DFT results

| Crystal | Symmetry | System | Theory | Remark | Substitution energy E_sub [eV] |
|---|---|---|---|---|---|
| MgCu2SiS2Se2 | C2 | P substituting for S, 1 in 8 | DFT-PBEsol | - | 1.5 |
| RbSnBi | P63mc, #186 | aluminum replacing tin (Al_Sn), 1 out of 8 | DFT-PBEsol | - | 0.9 |
| NiTa2O6 | P42/mnm, #136 | cadmium replacing nickel (Cd_Ni), 1 out of 4 | r2SCAN+rVV10 | - | 0.1 |
| KZn2BO3Br2 | R32, #155 | cadmium replacing zinc (Cd_Zn), 1 out of 14 | vdW-DF2 | doubtful: it includes the strain energy of another functional's geometry | 0.9 |
| MgYCu | Pbcm, #57 | gold replacing magnesium (Au_Mg), 1 out of 8 | MACE-MPA-0 (machine-learned potential) | - | -1.2 |
| In5N2As3 | Cm, #8 | sulfur replacing nitrogen (S_N), 1 out of 6 | WC | doubtful: it includes the strain energy of another functional's geometry | -1.3 |
| α-Fe | - | substitutional vanadium, 1 out of 32 | PET-OMat-S (machine-learned potential) | - | -0.6 |
| WMoRu3Co3 | P-6m2, #187 | rhodium replacing ruthenium (Rh_Ru), 1 out of 9 | DFT-HSE06 | - | -0.5 |